KPaO3 (space group Pm-3m) | HSE06 | theoretical band gap 5.0 eV
SrAu2S2 (space group I41/amd, No. 141) | HSE06 | theoretical lowest direct bandgap 2.57 eV
(001)-oriented Cu2MgO4 surface (space group I41/amd, No. 141) | r²SCAN+U | specific surface energy 0.8 J m⁻²
CsAlSiO4 (space group Pna21) | r2SCAN | lattice thermal conductivity along the a axis at 300 K from the Boltzmann transport equation with r2SCAN 0.98 W/m·K | r2SCAN lattice thermal conductivity κL in the b direction at 300 K from the phonon Boltzmann equation 2.35 W/m·K | κL,c(300 K) from DFT (r2SCAN) + phonon BTE 2.45 W/m·K | phonon MFP at 50% of cumulative κL at 300 K from the Boltzmann transport equation with r2SCAN 2.0 nm | average LTC at 300 K excluding isotope scattering, from r2SCAN Boltzmann transport calculations 1.94 W/m·K | four-phonon (4ph) share of scattering among the phonons responsible for heat transport at 300 K from the Peierls–Boltzmann equation in r2SCAN 22.6 %
CaNb2O4 (space group Pbcm) | r²SCANh | theoretical band gap 2.1 eV
CuIn2PS2 (space group I-4m2, No. 119) | DD-r²SCANH with spin-orbit coupling | theoretical band gap 0.8 eV
In2V2O7 (space group Fd-3m) | r2SCAN | cell volume per atom 11 Å^3/atom
Sc4Al4O11 (space group P1, No. 1) | Boltzmann equation in r²SCAN | relative coherence contribution to the lattice thermal conductivity at 300 K (BTE, r2SCAN) 7.23 % | max/min LTC anisotropy at 300 K (DFT-r2SCAN + BTE) 1.15 | r2SCAN BTE phonon thermal conductivity κph in the direction of poorest heat conduction at 300 K 8.75 W/m·K | ⟨Γ/ω⟩ (phonon BTE, r2SCAN, 300 K) 1.27 % | lattice thermal conductivity (κxx + κyy + κzz)/3 at 300 K (r2SCAN, BTE) 9.25 W/m·K | isotropically averaged lattice contribution to the thermal conductivity for a crystallite size of 20 nm at 300 K (DFT, r2SCAN) 3.74 W/m·K
stillwellite-type BaBAsO5 | r2SCAN | optical dielectric constant 2.94 | frequency of the lowest-lying optic mode at the zone centre 55 cm^-1 | frequency of the highest optical mode at the Γ point (LO–TO splitting included) 1120 cm^-1
(01-14)-oriented Sc3AgGa2 surface (space group P-3m1, No. 164) | r2SCAN | specific surface energy 1.3 J m⁻²
α-MgSO4 | r²SCAN+U+rVV10 | magnetic moment 0.0 μB per atom
NaTa3O8 (space group P21/c, No. 14), temperature: 300, mass of: Na, mass: 6.9 | Boltzmann equation in r²SCAN, with Na's mass set to 6.9 | κl,avg (300 K, BTE, r2SCAN, mass of one element modified) 3.92 W/m·K | phonon thermal conductivity κph in the highest-κ direction at 300 K, from the Boltzmann equation with r2SCAN and a modified mass for one element 5.40 W/m·K | minimum over directions of the lattice thermal conductivity κl at 300 K from r2SCAN Boltzmann transport with mass substitution on one element 2.82 W/m·K | ratio of maximum to minimum directional lattice thermal conductivity at 300 K from the Boltzmann transport equation with r2SCAN and an altered atomic mass for one element 1.92 | direction-averaged κL at 300 K without isotope scattering (r2SCAN phonon BTE, modified atomic mass for one element) 3.93 W/m·K | mean relative phonon linewidth at 300 K (BTE, r2SCAN, one element's mass changed) 1.91 %
(010)-oriented Pd5CuIn2 surface (space group Pbam, No. 55) | r2SCAN | specific surface energy 1.5 J m⁻²
MgZn2Se3 (space group Imm2) | strained cells' stresses (r²SCAN+rVV10) | input longitudinal modulus for the AMSET calculation 93 GPa
Cd4TeS3 (space group P-43m, No. 215) | r²SCAN+rVV10 | bulk elastic modulus 57 GPa
HfMnGe (space group P-62m, No. 189) | r2SCAN | bulk elastic modulus 125 GPa